First-principles data

Q: What does rev-vdW-DF2//r²SCAN+rVV10 give for the reaction Cl* + H* → HCl(g) (recombinative desorption) at the two atoms of one dimer (Si-Cl and C-H) on otherwise clean Si(001)-(2×1) surface (in-plane supercell area 2.36 nm²) (remark: not checked against measurements)?
A: The reaction energy with products at infinite separation is 2.90 eV, the surface reaction energy excluding product desorption is 2.66 eV and the ΔE_des of the gaseous product is 0.24 eV.

Q: What does rev-vdW-DF2 give for W(CH3NCH2) on the (110) surface of tungsten (remark: this method missed its lab check)?
A: The reaction energy to form it from solid tungsten and gaseous CH4, NH3 and H2 is 1.89 eV.

Task: estimate the LAK result for SrPt3Al2 (space group P6/mmm, No. 191) (r²SCAN geometry).
Answer: Sharvin conductance per unit area through the (0001) plane 0.767 ×10¹⁵ S/m², Sharvin conductance per unit area through the (10-10) plane 0.267 ×10¹⁵ S/m², Sharvin conductance per unit area through the (11-20) plane 0.281 ×10¹⁵ S/m² and Sharvin conductance per unit area through the (10-11) plane 0.650 ×10¹⁵ S/m²

Q: What does r²SCAN+rVV10//rev-vdW-DF2 give for the reaction Rh(Me-amd)* → Rh* + Me-amd* on Al/Rh-terminated RhAl(110) (Me-amd: N,N'-dimethylacetamidinate) (remark: this method puts whole depositions too far uphill)?
A: The energy change of the surface reaction, each species adsorbed on its own is -0.06 eV.

Task: estimate the r²SCAN result for a Ga atom (bonded to 5 O at 1.84 to 2.01 Å) in Ga2O3 (amorphous) (quenched, defect-free, sample ID 4) (remark: such values missed their lab check; a learned potential made the glass).
Answer: ⁷¹Ga quadrupolar coupling constant C_Q -10.5 MHz and electric field gradient asymmetry parameter 0.62

Task: estimate the CCSD(T)//ωB97X-D3(BJ) result for gaseous ZrCpCl (name: chloro(cyclopentadienyl)zirconium) (remark: not checked against measurements).
Answer: vertical ionization energy 6.42 eV, adiabatic ionization energy (AIE) 6.39 eV and electron affinity at the fixed neutral geometry 0.70 eV

Q: What does HSE give for Li2IrIn (space group F-43m, No. 216) (r²SCAN geometry)?
A: The v_F (Fermi-surface average) is 10.1 ×10⁵ m/s.

Q: What does r²SCAN-D4/SMD//B3LYP-D4 give for the aqueous reaction of the HF2⁻ ion with Zr(OH)3–OSi(OH)3 (a molecular model of zirconium silicate) to cleave the Zr–O linkage (3 added explicit waters, c(etchant) = 1 mol/L, via initial addition of the new group to the metal) (remark: this method missed its lab check; includes the metal's uptake of water; the metal may hold too few waters; forms with a further bridge, which can be much lower, were left out)?
A: The ΔG of INT3 vs. separated reactants (bond intact, new ligand other than H2O on the metal, 25 °C) is -84.2 kJ mol⁻¹, the Gibbs free energy of the fourth transition state (Zr-O bond cleavage) relative to the separated reactants at 25 °C is -64.7 kJ mol⁻¹ and the Gibbs free energy of the product complex relative to the separated reactants at 25 °C is -89.0 kJ mol⁻¹.

Task: estimate the r²SCAN ΔSCF result for an O atom (of a hydroxyl; neighbours Ga at 1.91 Å (which has 4 O), Ga at 1.95 Å (5 O); H at 1.016 Å; 1.02 Å from the defect) at interstitial H (charge +1; as a hydroxyl; nearest metals Ga at 2.3 Å, Ga at 2.5 Å, In at 2.7 Å, In at 3.1 Å and In at 3.3 Å) in amorphous indium gallium oxide with an atomic In:Ga ratio of 2:1 (remark: a learned potential made the glass; includes a lasting rearrangement of the glass; without the cell's charged background, about 0.2 eV higher per unit of positive charge).
Answer: E_B(O 1s) − ⟨E_B(O 1s, defect-free film)⟩ 1.12 eV

Task: estimate the r²SCAN+rVV10 result for the band of the Si-O stretch of OH bonded to Si (mixed with the motion of the slab's own bonds; 3 modes per cell) at the reacting site before the step O-H* + Si(nPr)(OMe)3 → O-Si(nPr)(OMe)2* + MeOH on a-SiO2 (4.1 OH/nm²) (1.5 nm² per periodic cell) (remark: such values missed their lab check in r2SCAN+rVV10; one small patch, and a learned potential made the glass; less sure, as it couples to atoms that were held).
Answer: harmonic wavenumber of the lowest mode in the band 917 cm^-1, highest harmonic frequency in the band 965 cm^-1, vibrational wavenumber (harmonic, probing field normal to the surface) 959 cm^-1 and harmonic vibrational wavenumber for polarisation in the surface plane 952 cm^-1

Q: What does GGA-PBEsol give for a single Mo adatom on Mo(110) under 3% of biaxial tension (remark: the same calculation in r2SCAN+rVV10 missed its lab check on metal adatoms)?
A: The ΔE_ads from the free atom (negative = exothermic) is -6.006 eV.

Task: estimate the r²SCAN result for an O atom (bonded to 1 Ga and 2 Zn; 2.43 Å from the defect) at an O vacancy (charge +2; the missing O was bonded to 2 Ga and 1 Zn; nearest metals Ga at 1.8 Å, Ga at 2.0 Å, Zn at 2.3 Å, Zn at 3.0 Å and Zn at 3.7 Å) in low-density amorphous InGaZnO4 (5.24 g/cm³) (remark: such values missed their lab check; a learned potential made the glass; includes a lasting rearrangement of the glass).
Answer: nuclear quadrupole coupling constant C_Q of ¹⁷O -5.08 MHz and electric field gradient asymmetry parameter 0.89

Q: What does optB88-vdW//rev-vdW-DF2 give for the surface reaction NO(ads) → N(ads) + O(ads) on Ru(10-15) (remark: the same calculation in rev-vdW-DF2 missed its lab check)?
A: The activation barrier relative to the adsorbed reactant is 0.03 eV.

Q: What does LAK ΔSCF on r²SCAN geometries give for a Zn atom (neighbours O at 1.94, 1.99 and 2.01 Å; H at 1.69 Å; nearest metal Zn at 2.59 Å; 1.69 Å from the defect) at interstitial H (charge -1; as H on metal; nearest metals Zn at 1.7 Å, Zn at 1.7 Å, Zn at 2.6 Å, Ga at 2.6 Å and Zn at 3.4 Å) in amorphous Ga-Zn oxide (Ga:Zn = 1:2) (remark: not checked against measurements; a learned potential made the glass; usually not the lowest form at this charge; without the cell's charged background, about 0.2 eV higher per unit of positive charge)?
A: The E_B(Zn 2p) − ⟨E_B(Zn 2p, defect-free film)⟩ is -0.42 eV.

Task: estimate the ωB97X-D3(BJ) result for gaseous Ir(C2H4)2I.
Answer: molecular dipole moment 4.08 D

Task: estimate the ωB97X-D3(BJ) result for the exit-channel complex of the gas-phase GaF3 + Zn(C2H5)2 → Ga(C2H5)F2 + Zn(C2H5)F ligand exchange (singlet state).
Answer: separation of the zinc and fluorine atoms between which the reaction forms a bond 1.98 angstrom and zinc-fluorine bond order from Mayer analysis for the bond that the reaction forms 0.38